{"compound": "HgCoC₄N₄Se₃S", "space_group": "P1, no. 1", "system": "on the lattice of CdHgC4N4Se3S", "method": "r2SCANh", "maximum local spin moment [Bohr magnetons]": 2.573}
{"compound": "VRb₂F₄", "space_group": "I4/mmm, no. 139", "system": "+1% biaxial strain in the (001) plane, other dimensions held", "method": "DFT (LDA)", "maximum local spin moment [Bohr magnetons]": 2.589}
{"compound": "Bi₂CeLi₃", "space_group": "P3̄m1, no. 164", "system": "-1.5% biaxial strain in the (10-10) plane", "method": "hybrid DFT (HSE06)", "maximum local spin moment [Bohr magnetons]": 0.993, "strain energy [meV per atom]": 4.156, "average in-plane stress (tensile positive) [GPa]": -1.458}
{"compound": "MnSc2S2Se2", "space_group": "P1", "method": "TPSS", "maximum local spin moment [Bohr magnetons]": 4.241}
{"compound": "InVSbF₆", "space_group": "P3, no. 143", "method": "HSE12s", "maximum local spin moment [Bohr magnetons]": 2.418}
{"compound": "TaCrSrBaO₆", "space_group": "F4̄3m, no. 216", "system": "at 8 GPa", "method": "PBEsol+SOC", "remark": "not the ground state", "maximum local spin moment [Bohr magnetons]": 2.632, "maximum on-site orbital magnetic moment (absolute value) [Bohr magnetons]": 0.044}
{"compound": "SnCoMn₂", "space_group": "F4̄3m, no. 216", "method": "PBEsol+SOC", "remark": "doubtful: the run may have ended in a false, metastable or unconverged electronic or spin state", "maximum local spin moment [Bohr magnetons]": 3.245}
{"compound": "ZnCoSr₂O₂Se₂", "space_group": "P3m1, no. 156", "system": "-0.5% uniaxial strain along [11-20]", "method": "LDA+U", "remark": "not the ground state", "maximum local spin moment [Bohr magnetons]": 2.456}
{"compound": "CrBa₂SbO₆", "space_group": "C2/m, no. 12", "system": "on the lattice of Sr2CrSbO6", "method": "hybrid DFT (HSE06)", "maximum local spin moment [Bohr magnetons]": 2.555}
{"compound": "CoNaF₆", "space_group": "R3̄, no. 148", "method": "DFT-PBEsol", "remark": "doubtful: two programs disagree under PBEsol", "maximum local spin moment [Bohr magnetons]": 1.316}
{"compound": "Cu2MnZrO4", "space_group": "Amm2", "method": "hybrid DFT (HSE06)", "maximum local spin moment [Bohr magnetons]": 4.253}
{"compound": "Ga₂Mn₂S₅", "space_group": "P3̄m1, no. 164", "method": "DFT (r2SCAN)", "remark": "not the ground state", "maximum local spin moment [Bohr magnetons]": 4.336}
{"compound": "Mg3Mn3Se4Te2", "space_group": "P3m1", "method": "DFT (LDA)", "remark": "not the ground state", "maximum local spin moment [Bohr magnetons]": 4.825}
{"compound": "VGeO₄", "space_group": "I4̄, no. 82", "system": "-3% uniaxial strain along [001], other dimensions held", "method": "MS-PBEl", "maximum local spin moment [Bohr magnetons]": 0.949}
{"compound": "MoKCs₂Br₆", "space_group": "Fm3̄m, no. 225", "system": "on the lattice of Cs2KMoCl6", "method": "hybrid DFT (HSE06)", "maximum local spin moment [Bohr magnetons]": 2.338}
{"compound": "MnWF6", "space_group": "R-3", "method": "hybrid DFT (HSE06)", "maximum local spin moment [Bohr magnetons]": 4.476}
{"compound": "Pt₂Co₃Al", "space_group": "P2/m, no. 10", "system": "on the lattice of FeCo3Pt2", "method": "DFT (r2SCAN)", "maximum local spin moment [Bohr magnetons]": 1.986}
{"compound": "AlFeLa₂O₆", "space_group": "I4/m, no. 87", "system": "-1.5% biaxial strain in the (001) plane", "method": "HLE17", "remark": "not the ground state", "maximum local spin moment [Bohr magnetons]": 4.009}
{"compound": "GaV₃O₈", "space_group": "Cm, no. 8", "method": "mBEEF", "maximum local spin moment [Bohr magnetons]": 1.059}
{"compound": "Ba2IrNiO6", "space_group": "Fm-3m", "system": "+3% biaxial strain in the (001) plane", "method": "hybrid DFT (HSE06)", "maximum local spin moment [Bohr magnetons]": 1.788}
{"compound": "MnLaSbO₆", "space_group": "P312, no. 149", "method": "hybrid DFT (HSE06)", "maximum local spin moment [Bohr magnetons]": 2.759}
{"compound": "CuCl₃", "space_group": "C2/m, no. 12", "method": "PBEsol+SOC", "maximum local spin moment [Bohr magnetons]": 0.666, "maximum on-site orbital magnetic moment (absolute value) [Bohr magnetons]": 0.052}
{"compound": "ZrNiF₆", "space_group": "R3̄m, no. 166", "system": "on the lattice of PdZrF6", "method": "DFT (r2SCAN)", "remark": "doubtful: it relaxed to a cell whose proportions differ from the given one's by over 8%", "maximum local spin moment [Bohr magnetons]": 1.777}
{"compound": "CoFBr", "space_group": "P21/m", "method": "r2SCAN+rVV10", "maximum local spin moment [Bohr magnetons]": 2.610}